crystal & space group & case & functional & remark & result \\
\hline
alpha-Al2O3 (0001) bearing 15.3 bridging OH per nm², with 5.1 OH per nm² replaced by Br & - & reaction OH(surface) + HBr(g) → Br(surface) + H2O(g), 1.37 nm² slab cell & RPBE//r2SCAN+rVV10 & not checked against measurements; a rebuilt layer, which a real surface needn't reach & cumulative average reaction energy up to this coverage, starting from zero 0.13 eV \\
acidic Zr–O hydrolysis (cluster: Zr(OH)3-OZr(OH)3, model for: ZrO2, etchant: aq. H3O⁺) & - & +1 explicit H2O, [etchant] = 1 M, hydrolytic route & PBE0-D3(BJ)/SMD//B3LYP-D4 & this method missed its lab check; a structure keeps a stray imaginary mode; includes the metal's uptake of water; the metal may hold too few waters; with so few waters the separated reactants lie too high, so the etchant seems too reactive; forms with a further bridge, which can be much lower, were left out & ΔG of the reactant complex vs. separated reactants (25 °C) -63.1 kJ mol⁻¹ \\
one Ti adatom on the Au(111) surface biaxially compressed by 3% & - & - & transition-state theory on PBEsol with r2SCAN+rVV10's prefactor & not checked against measurements; the adatom is metastable, as it's lower once it enters or rearranges the surface; only a scale, as the barrier is under 3 kT & single-path hopping rate in the most favorable direction at 25 °C 1.1e+12 s⁻¹; single-path hopping rate in the most favorable direction at 100 °C 1.3e+12 s⁻¹; single-path hopping rate in the most favorable direction at 250 °C 1.6e+12 s⁻¹; single-path hopping rate in the most favorable direction at 400 °C 1.8e+12 s⁻¹ \\
diamond-cubic Ge & Fd-3m & interstitial F next to interstitial O, at the measured lattice, charge -1, Cs symmetry, local vibrational mode: the 2nd highest of 2 & HSE06 & the cell may be too small & harmonic wavenumber for a supercell of 64 lattice sites with single-k-point sampling 476 cm^-1 \\
reduced-density amorphous InGaZnO4 (ρ = 5.53 g cm⁻³) & - & O atom (neighbours Ga at 1.83 Å (which has 4 O), Ga at 1.83 Å (2 O), Zn at 2.00 Å (4 O); 2.89 Å from the defect) at an O vacancy holding one H (charge 0; as H on metal; the missing O was bonded to 1 Ga and 2 Zn; nearest metals Zn at 1.6 Å, Zn at 1.8 Å, Ga at 2.2 Å, Zn at 3.3 Å and Ga at 3.3 Å) & HSE06 on r2SCAN geometries & not checked against measurements; a learned potential made the glass; this form is never the stable one in HSE06 & ¹⁷O isotropic hfcc -41.9 MHz; smallest-magnitude ¹⁷O A-tensor principal component -27.6 MHz; principal value of A(¹⁷O) with the second-largest magnitude -27.8 MHz; ¹⁷O hyperfine coupling Azz (largest-magnitude principal value) -70.2 MHz \\
amorphous indium gallium oxide with an atomic In:Ga ratio of 2:1 & - & O atom (neighbours Ga at 1.88 Å (which has 5 O), In at 2.07 Å (5 O), In at 2.22 Å (6 O); 3.53 Å from the defect) at an O vacancy (charge +2; the missing O was bonded to 2 In and 1 Ga; nearest metals Ga at 2.6 Å, In at 2.6 Å, In at 2.8 Å, In at 3.2 Å and In at 3.4 Å) & r2SCAN with a full core hole & such values missed their lab check; a learned potential made the glass; includes a lasting rearrangement of the glass & E_onset(with defect) − E_onset(without defect) for the same atom's O K-edge absorption -0.40 eV; O K-edge NEXAFS centroid shift referenced to the same atom without the defect -0.06 eV \\
V_O in a-Ga-Sn-Zn-O (Ga:Sn:Zn = 1:2:4) & - & - & HISS & a learned potential made the glass; not checked against measurements & SD over sites of the lowest one-hop vacancy diffusion barrier, charge state +2 0.40 eV \\
gas-phase silylation reaction NiCl2 + Si2Cl6 → Ni(SiCl3)Cl + SiCl4 & - & - & PW6B95-D3(BJ)//ωB97X-D3(BJ) & not checked against measurements; an atom bridges the metal and another atom in the product & enthalpy change from reactants to products at 298 K 6.7 kJ mol⁻¹ \\